DFT results

Within DFT (LDA), Mn substituting for Zn (next to 1 S and 3 Te) in Cd3Zn2S4Te in Cm (1 in 6) (remark: doubtful: the moment doesn't fit the electron count, so bands are partly filled on this k-mesh) is found to have a calculated energy gap between occupied and unoccupied states of 0.000 eV. A neutral P monovacancy (site 3 of 3) in TaNb3P4 in C2, #5 (supercell size: 32 atoms) was studied in DFT (PBEsol), where its calculated energy gap between occupied and unoccupied states equals 0.000 eV.